Calculated properties

The reaction Si-O + HBr → Si-Br + H-O of one molecule with one Si-O bond in amorphous HfSiO4 network (at a typical Si–O–Si linkage of 131°, breaking bond 1.6 Å, target Si bonded to 4 O, leaving O to 2 Si) was studied in r²SCAN+rVV10 (remark: this method missed its lab check on reaction energies; a learned potential made the glass; the search is unsure in glasses with a metal; the molecule splits at another bond first; the attacked bond doesn't fully break), where its Gibbs free energy of reaction at 25 °C with each gas at 1 bar equals 2.14 eV, its Gibbs free energy of reaction at 400 °C with each gas at 1 bar equals 2.73 eV and its Gibbs free energy of reaction at 900 °C with each gas at 1 bar equals 3.47 eV.
Within r²SCAN+rVV10, the reaction Hf-O + H2 → Hf-H + H-O of one molecule with one Hf-O bond in amorphous Hf2Si2O5N2 (at one 2.33 Å bond picked as typical, with the attacked Hf bonded to 5 O and 2 N, and the leaving O to 1 Si and 2 Hf at angles of 87° and 108° to the bond) (remark: this method missed its lab check on reaction energies; a learned potential made the glass; other bonds change too; the search is unsure in glasses with a metal; the attacked bond doesn't fully break) is found to have a Gibbs free energy of reaction at 25 °C with each gas at 1 bar of 1.70 eV, a Gibbs free energy of reaction at 400 °C with each gas at 1 bar of 2.20 eV and a Gibbs free energy of reaction at 900 °C with each gas at 1 bar of 2.88 eV.
Within r²SCAN+rVV10, the reaction Si-Si + H2S → Si-SH + H-Si of one molecule with one Si-Si bond in amorphous hydrogenated silicon carbide (a-SiC:H) containing 42 at.% hydrogen (Si40C44H60 model) (at one 2.21 Å bond picked for a low transition state, with the attacked Si bonded to 1 H, 2 C and 1 Si, and the leaving Si to 3 C and 1 Si at angles of 88°, 100° and 115° to the bond) (remark: this method missed its lab check on reaction energies; the glass is a bond-switching model; other bonds change too; the attacked bond doesn't fully break) is found to have a Gibbs free energy of reaction at 25 °C with each gas at 1 bar of 1.54 eV, a Gibbs free energy of reaction at 400 °C with each gas at 1 bar of 2.16 eV and a Gibbs free energy of reaction at 900 °C with each gas at 1 bar of 2.94 eV.
The reaction Si-O + NH3 → Si-NH2 + H-O of one molecule with one Si-O bond in amorphous Si30B8O72 (borosilicate glass, 4 B : 15 Si) (at a typical Si–O–Si linkage of 144°, breaking bond 1.61 Å, target Si bonded to 4 O, leaving O to 2 Si) was studied in r²SCAN+rVV10 (remark: this method missed its lab check on reaction energies; the glass is a bond-switching model), where its Gibbs free energy of reaction at 25 °C with each gas at 1 bar equals 1.28 eV, its Gibbs free energy of reaction at 400 °C with each gas at 1 bar equals 1.86 eV and its Gibbs free energy of reaction at 900 °C with each gas at 1 bar equals 2.58 eV.